Calculated properties

According to transition-state theory on ωB97M-V//r²SCAN+rVV10, tetrakis(dimethylamido)hafnium adsorbed on a full inhibitor layer of benzotriazole (bound by benzotriazole + OH* → C6H4N3* + H2O; 4.2 per nm²) on amorphous HfO2 with 6.7 OH per nm² (1.19 nm² cell) (remark: not checked against measurements; one patch of a glass that a learned potential made; with estimated vibrations) has a Arrhenius activation energy of molecular desorption (250 °C) of 0.87 eV, a log10 of the rate constant of molecular desorption in s⁻¹ (150 °C) of 8.7, a log10 of the rate constant of molecular desorption in s⁻¹ (250 °C) of 10.7 and a log10 of the rate constant of molecular desorption in s⁻¹ (350 °C) of 12.0.